Computed values

Compound	Space group	System	Theory	Remark	Result
adsorbate-free InN(101̄0)	-	reaction GaH(g) → GaH* (adsorption of a growth species), 1.61 nm² slab cell	rev-vdW-DF2//r2SCAN+rVV10	not checked against measurements	adsorption energy (negative if bound) -2.62 eV
In-Ga-Zn oxide (amorphous, 2:1:3 metal atomic ratio)	-	In atom (bonded to 6 O at 2.09 to 2.24 Å), quenched sample no. 4, free of defects	r²SCAN	such values missed their lab check, which had only other elements; a learned potential made the glass	quadrupole coupling C_Q of ¹¹⁵In -152 MHz; field-gradient asymmetry η 0.56
ZnSe	-	(Vac_Se + Vac_Se) complex, minimum-energy configuration at every charge state	DD-r2SCAN	not checked against measurements	lowest principal value of the elastic dipole (positive if it expands the crystal) (charge +2, Fermi level at the valence band top) -2.1 eV; middle principal value of the elastic dipole (positive if it expands the crystal) (charge +2, Fermi level at the valence band top) 4.9 eV; highest principal value of the elastic dipole (positive if it expands the crystal) (charge +2, Fermi level at the valence band top) 5.9 eV
SrTiO₃ (perovskite, 8 f.u. cell, 3 Nd in place of Sr, 3 Al in place of Ti)	-	one special quasirandom structure, stress-free geometry, space group P1, pseudocubic a ≤ b ≤ c, mechanically clamped single domain at 0 K	r2SCAN+rVV10 with PBEsol's Born charges and ε∞	this method missed its lab check; the cell is polar, so this may be a frozen ferroelectric's response; omits the quantum motion that keeps real SrTiO3 non-polar	mean static permittivity 82.4; static permittivity along a 90.5; static permittivity along b 114; static permittivity along c 42.8
wurtzite-type Al₀.₆₇Sc₀.₃₃N(0001) capacitor with Ti-terminated TiN(111) electrodes at zero bias	-	8 cation planes thick, ordered alloy with zigzag chains of the rarer cation, rock-salt TiN strained to fit the film, abrupt single-domain model, with Sc in place of all the outermost cations at its top interface	PBEsol on r2SCAN+rVV10 geometries	not checked against measurements; the electrode is strained by up to 5.6%	energy difference between the polarities (polarized up minus down) 0.49 J/m²
gas-phase formation of TiH₄ and HBr from TiH₃Br and H₂ by protonolysis	-	-	collision-limit rate theory on PBE0-D3(BJ)//ωB97X-D3(BJ)	the same calculation in ωB97M-V missed its lab check on rates; no saddle was found, and the real rate may be far lower	log10 of an upper bound on the rate constant in cm³ molecule⁻¹ s⁻¹ (100 °C, high-pressure limit) -37.1; log10 of an upper bound on the rate constant in cm³ molecule⁻¹ s⁻¹ (200 °C, high-pressure limit) -31.1; log10 of an upper bound on the rate constant in cm³ molecule⁻¹ s⁻¹ (300 °C, high-pressure limit) -27.2; log10 of an upper bound on the rate constant in cm³ molecule⁻¹ s⁻¹ (400 °C, high-pressure limit) -24.5
reaction SiH₂I₂* → SiH₂I* + I* on Si-terminated NiSi₂(111) precovered with 1.7 PF₃ per nm²	-	simulation cell of 1.15 nm² in the surface plane	harmonic transition-state theory on optB88-vdW//rev-vdW-DF2	the same calculation in rev-vdW-DF2 missed its lab check on clean surfaces' barriers; any barrier to entering the layer is left out; only an estimate, as no saddle converged	log10 of the reaction probability per collision from the gas (300 °C, if the layer doesn't block it) 0.0
adsorbate-free GaN(101̄0)	-	ordered monolayer of the thiol C11H24OS (R-SH → RS* + H*, R = 11-hydroxyundecyl, H* on a surface anion)	BEEF-vdW on rev-vdW-DF2 geometries	not checked against measurements; a small difference, which magnifies errors	reaction energy per added molecule (on going from 2.43 to 3.04 per nm², negative if favourable) -3.3 eV; reaction energy per added molecule (on going from 3.04 to 4.06 per nm², negative if favourable) -3.1 eV
amorphous In-Zn mixed oxide with a molar In-to-Zn ratio of 1:2	-	O atom (bonded to 4 Zn; 3.42 Å from the defect) at interstitial H (charge +1; as a hydroxyl; nearest metals Zn at 2.3 Å, Zn at 2.4 Å, Zn at 2.5 Å, In at 2.6 Å and Zn at 2.7 Å)	LAK on r2SCAN geometries	such values missed their lab check; a learned potential made the glass; includes a lasting rearrangement of the glass	quadrupole coupling C_Q of ¹⁷O 2.05 MHz
ZnInGaO₄	R3m	Ir_Zn defect, orientationally averaged, ordered configuration, 1×10²⁰ cm⁻³ defects in the +3 charge state, without scattering by free carriers	r2SCAN + T-matrix and Boltzmann transport	this method missed its lab check on dopants that give free carriers; the defect's scattering is probably a little low; the real, disordered material conducts heat much less well	lattice thermal conductivity at 300 K (with only the defect's force-constant change) 17.2 W/(m K)
monoclinic ZrO₂	-	(C_O + Mg_Zr) complex, charge 0, spin 1, on the O site with 3 Zr at a mean 2.09 Å, about C1 symmetry, nucleus: O with 4 Zr at 2.11 to 2.32 Å, 2.61 Å from the atom with the most spin	HSE06	-	principal ¹⁷O hyperfine value (smallest in size) -10.2 MHz; principal ¹⁷O hyperfine value (middle in size) -10.4 MHz; principal ¹⁷O hyperfine value (largest in size) -19.5 MHz; core-polarization part of the isotropic ¹⁷O hyperfine coupling 2.04 MHz
bare α-Al₂O₃ (0001) substrate	-	surface Al atom (bonded to 3 O, and to Br of the adsorbate; 0.2 Å above the adsorbate-free surface's top heavy atom) beside intact adsorbed Br2, at a coverage of 0.73/nm²	HSE06 ΔSCF on r2SCAN+rVV10 geometries	its lab check passed, but had no case like this	core-level Al 2p3/2 binding-energy shift (relative to the substrate's own line) 0.25 eV
amorphous Ga₂O₃	-	O atom (bonded to 3 Ga; 3.81 Å from the defect) at an O vacancy (charge +2; the missing O was bonded to 2 Ga; nearest metals Ga at 2.5 Å, Ga at 2.9 Å, Ga at 3.2 Å, Ga at 3.4 Å and Ga at 3.6 Å)	LAK on r2SCAN geometries	such values missed their lab check; a learned potential made the glass; includes a lasting rearrangement of the glass	quadrupole coupling C_Q of ¹⁷O 5.71 MHz
cubic SrTiO₃ (Pm-3m) with a 12.5% Sb fraction on the Ti sublattice (2.1×10²¹ cm⁻³)	-	without spin-orbit coupling, periodic arrangement of neutral dopant atoms, undoped bulk r2SCAN cell dimensions	r²SCAN	the same calculation in HSE06 missed its lab check; forms that distort the whole host were lower	calculated change in the band gap (undoped host with as many electrons in jellium) 0.177 eV; optical effective mass (undoped host with as many electrons in jellium) 0.790 m_e; unscreened plasma energy (undoped host with as many electrons in jellium) 1.91 eV
Mn-doped Σ3 (112)[11̄0] symmetric tilt grain boundary of fcc Cu	-	substitutional solute on the Cu site, 3.19 atoms nm⁻²	LDA + Landauer transport	the same calculation in r2SCAN missed its lab check on pure metals' clean boundaries; what a magnetic solute adds depends strongly on the functional; may not be converged	specific resistance added to the clean boundary's 0.126 fΩ m²; specific resistance 0.227 fΩ m²; mean electron reflection probability 20.4 %; Landauer conductance per area 0.8989 ×10¹⁵ S/m²
initially bare Si0.5Ge0.5(100), with buckled dimers (p(2×2)), after adsorbing 9.8 Cl per nm²	-	1.23 nm² cell	r2SCAN+rVV10	a rebuilt layer, which a real surface needn't reach; from a provisional projection; one random arrangement of the alloy	mean Cl-Si ICOHP (added Cl bonded to 1 Si) -7.15 eV; mean Cl-Si bond order ICOBI (added Cl bonded to 1 Si) 0.88